We ran DFT-r2SCAN on VZn₈ (space group I4/mmm) and found that its Drude plasma frequency is 3.66 eV, its Fermi velocity vF (rms) is 4.49 ×10⁵ m/s, its ρλ is 18.8 ×10⁻¹⁶ Ω m², its ωp,min is 3.39 eV, its maximum plasma energy ħω_p is 4.14 eV and its ρλ along the most favorable axis is 15.6 ×10⁻¹⁶ Ω m². When SrCuGaF₆ (space group C2) is calculated with r2SCAN + SOC, the hole-band spin splitting is 0.00 meV and the conduction-band spin splitting is 0.00 meV. We ran DFT-r2SCAN on ScMgIrPt (space group F4̄3m) and found that its occupation n_3d per Sc atom is 1.9, its barycentre of the filled part of the Sc 3d band referenced to the Fermi energy is -3.11 eV, its occupation n_5d per Ir atom is 8.3, its barycentre of the filled part of the Ir 5d band referenced to the Fermi energy is -2.72 eV, its occupation n_5d per Pt atom is 9.1 and its barycentre of the filled part of the Pt 5d band referenced to the Fermi energy is -3.92 eV. When LaNi₅P₃ (space group Cmcm) is calculated with DFT-r2SCAN, the Drude plasma frequency is 2.47 eV, the Fermi velocity vF (rms) is 2.18 ×10⁵ m/s, the ρλ is 19.4 ×10⁻¹⁶ Ω m², the ωp,min is 2.08 eV, the maximum plasma energy ħω_p is 2.92 eV and the ρλ along the most favorable axis is 14.8 ×10⁻¹⁶ Ω m². We ran DFT-r2SCAN on C14 Laves phase SmRe₂ and found that its nearest-neighbour spacing d(Re–Re) is 2.67 angstrom and its shortest Sm–Re bond length is 3.17 angstrom. When Au₅Zn₄ (space group Immm) is calculated with DFT-r2SCAN, the unscreened Drude plasma energy is 7.96 eV, the minimum Drude plasma frequency over polarization directions is 7.51 eV, the LSPR quality factor −ε′/ε″ (λ = 633 nm) is 1.9, the solar absorptance of an opaque sample is 19 %, the visible light transmission (VLT) through a 10 nm film is 35 % and the bandwidth of hyperbolic dispersion is 0.00 eV. We ran DFT-r2SCAN on MoRh₄Pt₃ (space group I4/mmm) and found that its DOS at the Fermi level (SOC included) is 0.91 per eV per atom. We ran DFT-r2SCAN on SrPt₂CuGa (space group I4̄m2) and found that its magnitude of the Cu quadrupole coupling constant is 4.06 MHz, its highest nuclear quadrupole resonance frequency of copper is 2.03 MHz, its electric field gradient Vzz at Ga is -0.48 ×10²¹ V/m², its asymmetry parameter of the electric field gradient at Ga is 0.00, its magnitude of the Ga quadrupole coupling constant is 1.97 MHz and its highest nuclear quadrupole resonance frequency of gallium is 0.985 MHz. We ran DFT-r2SCAN on CuAu₆Sn (space group P4/mmm) and found that its CIE 1976 lightness is 84, its CIE a* is 0.00, its CIELAB b* (+ yellow, − blue) is 7 and its chroma C* is 7. When Zr₂VGa₂ (space group P4/mbm) is calculated with DFT-r2SCAN, the mean atoms-in-molecules (AIM) charge on Zr is 1.33 e, the mean atoms-in-molecules (AIM) charge on V is 0.35 e and the mean atoms-in-molecules (AIM) charge on Ga is -1.51 e. When PdSi4P4 (space group P1) is calculated with DFT-r2SCAN, the spectral reflectance R(λ) at 450 nm is 46 %, the spectral reflectance R(λ) at 550 nm is 44 %, the spectral reflectance R(λ) at 633 nm is 42 % and the spectral reflectance R(λ) at 650 nm is 42 %. When K₂NiCl₅ (space group I4mm) is calculated with r2SCAN+U+rVV10, the effective density of states in the valence band at 300 K is 2.6e+20 cm^-3, the separation of the two highest valence bands in the VBM spin channel is 0.00 eV and the separation of the valence-band edges of the two spin channels is 0.13 eV. We ran DFT-r2SCAN on TiTaMo (space group C2/m) and found that its magnitude of the Ta quadrupole coupling constant is 119 MHz, its highest nuclear quadrupole resonance frequency of tantalum is 25.1 MHz, its electric field gradient Vzz at Mo is -1.18 ×10²¹ V/m², its asymmetry parameter of the electric field gradient at Mo is 0.43, its magnitude of the Mo quadrupole coupling constant is 0.629 MHz and its highest nuclear quadrupole resonance frequency of molybdenum is 0.183 MHz. We ran DFT-r2SCAN on BaPdSn₃ (space group I4mm) and found that its occupation n_5p per Sn atom is 2.8 and its barycentre of the filled part of the Sn 5p band referenced to the Fermi energy is -2.80 eV. We ran r2SCAN+U on LaFePoO₆ (space group P3̄1c) and found that its average QTAIM atomic volume of La is 19.5 Å^3, its average QTAIM atomic volume of Fe is 7.6 Å^3, its average QTAIM atomic volume of Po is 11.7 Å^3 and its average QTAIM atomic volume of O is 15.0 Å^3. When K2CdZr(C2O4)4·8H2O (space group I-4) is calculated with r2SCAN+rVV10, the electron effective mass in the ab plane is 8.9 m₀.